At the r²SCAN+rVV10 level, Rb2K3NaBr6 (space group C2/m) shows a formation energy of -1.93 eV/atom.
At the r2SCAN level, Rb2Pu3O14Se2 (space group P-1, no. 2) shows a formation energy of -2.19 eV/atom.
At the r2SCAN level, Co9HfLa2 (space group R-3m, no. 166) shows a formation energy of 0.04 eV/atom.
At the r²SCAN+rVV10 level, C15H8Cl4N2O (space group P-1) shows a formation energy of -0.12 eV/atom.
At the r²SCAN+rVV10 level, K8Sb2Se (space group Immm, no. 71) shows a formation energy of -0.74 eV/atom.
According to r²SCAN+U+rVV10, CuAg4Cl8 (space group C2/m, no. 12) has a formation energy of -0.57 eV/atom.
According to r2SCAN, PtRh5Zr2 (space group Pbam, no. 55) has a formation energy of -0.83 eV/atom.
At the r²SCAN+U+rVV10 level, CrMnI4 (space group C2/m, no. 12) shows a formation energy of -0.69 eV/atom.
At the r2SCAN level, CuDy2TlS4 (space group Cmcm, no. 63) shows a formation energy of -1.69 eV/atom.
At the r2SCAN level, AlIrTa (space group I4mm, no. 107) shows a formation energy of -0.69 eV/atom.
According to r2SCAN, Zr2FeSrN4 (space group Cmcm, no. 63) has a formation energy of -1.37 eV/atom.
At the r2SCAN level, ZrCrZn11 (space group C2/m) shows a formation energy of -0.11 eV/atom.
According to r2SCAN, Pd6Ca2SiP (space group Pmmn, no. 59) has a formation energy of -0.75 eV/atom.
At the r2SCAN level, NbNi2Cu (space group Pmmn) shows a formation energy of -0.17 eV/atom.
At the r2SCAN level, Ga5Co2Hf4 (space group P2/m, no. 10) shows a formation energy of -0.46 eV/atom.
At the r2SCAN level, Ga3Ni4Si (space group R3, no. 146) shows a formation energy of -0.43 eV/atom.
According to r2SCAN, Cu4Co2La3 (space group C2/m, no. 12) has a formation energy of -0.02 eV/atom.
According to r²SCAN+rVV10, InP5 (space group Pmc2_1, no. 26) has a formation energy of -0.01 eV/atom.
According to r²SCAN+rVV10, Sn2KRbSb2 (space group P3m1, no. 156) has a formation energy of -0.43 eV/atom.
According to r²SCAN+U, UYbSi2O7 (space group C2, no. 5) has a formation energy of -3.36 eV/atom.
According to r2SCAN, PdAg3F6 (space group Fmmm, no. 69) has a formation energy of -1.26 eV/atom.
At the r2SCAN level, PtCd2Na3O6 (space group C2/m, no. 12) shows a formation energy of -1.30 eV/atom.
According to r2SCAN, NiCo2P (space group I-4, no. 82) has a formation energy of -0.31 eV/atom.
According to r2SCAN, PtNi14Cr (space group P4/mmm, no. 123) has a formation energy of 0.00 eV/atom.